DFT results

initially bare β-Si₃N₄(101̄0) surface after substitution of 3 F for each of 3.0 N atoms per nm², removal of one surface atom as SiF4(g), lateral cell area of 1.32 nm² by r2SCAN+rVV10 (remark: not checked against measurements; a rebuilt layer, which a real surface needn't reach; an upper bound) => minimum removal energy over the sites sampled, any ligands coming from the surface 6.34 eV
initially bare Si(100), with buckled dimers (p(2×2)), after adsorbing 3.4 F per nm², removal of one surface atom as SiF(g), 1.18 nm² cell by rev-vdW-DF2//r2SCAN+rVV10 (remark: not checked against measurements; an upper bound) => minimum removal energy over the sites sampled, any ligands coming from the surface 5.58 eV
rearranged form of amorphous Al2O3 with OH, after adsorbing 3.6 HF per nm², removal of one surface atom as AlF3(g), 1.11 nm² cell by HSE06//r2SCAN+rVV10 (remark: not checked against measurements; a rebuilt layer, which a real surface needn't reach; an upper bound; one patch of a glass that a learned potential made) => minimum removal energy over the sites sampled, any ligands coming from the surface 5.17 eV
initially bare amorphous InGaZnO4, after adsorbing 12.0 HBr per nm², removal of one surface atom as InBr3(g), 1.16 nm² cell by rev-vdW-DF2//r2SCAN+rVV10 (remark: not checked against measurements; a rebuilt layer, which a real surface needn't reach; an upper bound; one patch of a glass that a learned potential made) => minimum removal energy over the sites sampled, any ligands coming from the surface 2.03 eV
a-TiO₂(101) (a = anatase), initially bare, with 5.2 O per nm² each replaced by 2 F, removal of one surface atom as TiF4(g), lateral cell area of 1.16 nm² by HSE06//r2SCAN+rVV10 (remark: not checked against measurements; an upper bound) => minimum removal energy over the sites sampled, any ligands coming from the surface 2.64 eV
H/Cu(111) with 18.2 H atoms nm⁻² adsorbed on the originally clean surface, removal of one surface atom as CuH(g), lateral cell area of 0.66 nm² by rev-vdW-DF2//r2SCAN+rVV10 (remark: not checked against measurements; an upper bound) => minimum removal energy over the sites sampled, any ligands coming from the surface 3.70 eV
wurtzite ZnO(0001) hydroxylated with 5.6 bridging OH per nm², after adsorption of 5.5 HCl per nm², removal of one surface atom as ZnCl2(g), lateral cell area of 1.08 nm² by rev-vdW-DF2//r2SCAN+rVV10 (remark: not checked against measurements; a rebuilt layer, which a real surface needn't reach; an upper bound; the polar slab has an unscreened field) => minimum removal energy over the sites sampled, any ligands coming from the surface 3.41 eV
initially bare TiN(100), after adsorbing 1.4 O per nm², removal of one surface atom as TiO(g), 0.71 nm² cell by r2SCAN+rVV10 (remark: not checked against measurements; a rebuilt layer, which a real surface needn't reach; an upper bound) => minimum removal energy over the sites sampled, any ligands coming from the surface 7.24 eV
O/RuAl(110) with 23.9 O atoms nm⁻² adsorbed on the originally clean surface, removal of one surface atom as AlO(g), lateral cell area of 1.00 nm² by rev-vdW-DF2//r2SCAN+rVV10 (remark: not checked against measurements; a rebuilt layer, which a real surface needn't reach; an upper bound; r2SCAN+rVV10's magnetism here may be an artefact) => minimum removal energy over the sites sampled, any ligands coming from the surface 6.92 eV
O-modified Cl:Si₀.₅Ge₀.₅(100)-(2×1) (1.6 O adsorbed per nm², initially one Cl per dimer atom), removal of one surface atom as SiO(g), lateral cell area of 1.23 nm² by RPBE//r2SCAN+rVV10 (remark: not checked against measurements; a rebuilt layer, which a real surface needn't reach; an upper bound; one random arrangement of the alloy) => minimum removal energy over the sites sampled, any ligands coming from the surface 3.47 eV
F/InP(110) with 10.9 F atoms nm⁻² adsorbed on the originally clean surface, removal of one surface atom as InF3(g), lateral cell area of 1.47 nm² by HSE06//r2SCAN+rVV10 (remark: not checked against measurements; a rebuilt layer, which a real surface needn't reach; an upper bound) => minimum removal energy over the sites sampled, any ligands coming from the surface 3.94 eV
O/Al(111) with 14.5 O atoms nm⁻² adsorbed on the originally clean surface, removal of one surface atom as AlO(g), lateral cell area of 0.83 nm² by rev-vdW-DF2//r2SCAN+rVV10 (remark: not checked against measurements; an upper bound) => minimum removal energy over the sites sampled, any ligands coming from the surface 7.59 eV
F-covered Ge(100) at 12.5 F atoms/nm², starting from the clean p(2×2) buckled-dimer surface, removal of one surface atom as GeF2(g), lateral cell area of 1.28 nm² by r2SCAN+rVV10 (remark: not checked against measurements; a rebuilt layer, which a real surface needn't reach; an upper bound) => minimum removal energy over the sites sampled, any ligands coming from the surface 1.91 eV
initially bare AlN(10-10), after replacing 2.2 N per nm² by 3 F each, removal of one surface atom as AlF3(g), 0.93 nm² cell by r2SCAN+rVV10 (remark: not checked against measurements; an upper bound) => minimum removal energy over the sites sampled, any ligands coming from the surface 7.91 eV
hydroxylated low-cristobalite SiO₂(101) with 4.9 non-geminal silanols per nm², after 4.9 HCl per nm² have adsorbed, removal of one surface atom as H2O(g), lateral cell area of 1.63 nm² by RPBE//r2SCAN+rVV10 (remark: not checked against measurements; an upper bound) => minimum removal energy over the sites sampled, any ligands coming from the surface 0.67 eV
F/Mo(110) with 1.2 F atoms nm⁻² adsorbed on the originally clean surface, removal of one surface atom as Mo(g), lateral cell area of 0.84 nm² by rev-vdW-DF2//r2SCAN+rVV10 (remark: not checked against measurements; an upper bound) => minimum removal energy over the sites sampled, any ligands coming from the surface 7.75 eV
N/Ir(111) with 5.2 N atoms nm⁻² adsorbed on the originally clean surface, removal of one surface atom as Ir(g), lateral cell area of 0.76 nm² by RPBE//r2SCAN+rVV10 (remark: not checked against measurements; an upper bound) => minimum removal energy over the sites sampled, any ligands coming from the surface 7.57 eV
Ru(0001), with a quarter layer of O in hcp hollows (2×2), after adsorbing 11.9 F per nm², removal of one surface atom as RuF3(g), 1.01 nm² cell by r2SCAN+rVV10 (remark: not checked against measurements; a rebuilt layer, which a real surface needn't reach; an upper bound) => minimum removal energy over the sites sampled, any ligands coming from the surface 4.21 eV
Cl/NiAl(110) with 13.0 Cl atoms nm⁻² adsorbed on the originally clean surface, removal of one surface atom as AlCl3(g), lateral cell area of 0.92 nm² by RPBE//r2SCAN+rVV10 (remark: not checked against measurements; a rebuilt layer, which a real surface needn't reach; an upper bound; r2SCAN+rVV10's magnetism here may be an artefact) => minimum removal energy over the sites sampled, any ligands coming from the surface -0.27 eV
4H-SiC(0001), with one H on each top Si atom, after replacing 6.1 H per nm² by F, removal of one surface atom as SiF(g), lateral cell area of 0.98 nm² by RPBE//r2SCAN+rVV10 (remark: not checked against measurements; an upper bound; on the hexagonally stacked one of this polytype's two terraces) => minimum removal energy over the sites sampled, any ligands coming from the surface 8.44 eV
S/Ni(111) with 4.8 S atoms nm⁻² adsorbed on the originally clean surface, removal of one surface atom as Ni(g), lateral cell area of 0.62 nm² by RPBE//r2SCAN+rVV10 (remark: not checked against measurements; an upper bound; its electronic state is in doubt) => minimum removal energy over the sites sampled, any ligands coming from the surface 5.06 eV
initially bare bixbyite In2O3(111), after adsorbing 3.4 HBr per nm², removal of one surface atom as H2O(g), 1.78 nm² cell by r2SCAN+rVV10 (remark: not checked against measurements; an upper bound) => minimum removal energy over the sites sampled, any ligands coming from the surface 0.83 eV
F-doped monolayer MoS₂, F substituting for S at 8.6 nm⁻², removal of one surface atom as MoF6(g), lateral cell area of 1.40 nm² by rev-vdW-DF2//r2SCAN+rVV10 (remark: not checked against measurements; a rebuilt layer, which a real surface needn't reach; an upper bound; its electronic state is in doubt) => minimum removal energy over the sites sampled, any ligands coming from the surface 11.13 eV
rearranged fluorine-terminated β-Ga₂O₃(010) slab (terminal and bridging F) after HF adsorption at 4.4 molecules nm⁻², removal of one surface atom as GaF3(g), lateral cell area of 1.37 nm² by rev-vdW-DF2//r2SCAN+rVV10 (remark: not checked against measurements; a rebuilt layer, which a real surface needn't reach; an upper bound) => minimum removal energy over the sites sampled, any ligands coming from the surface 2.35 eV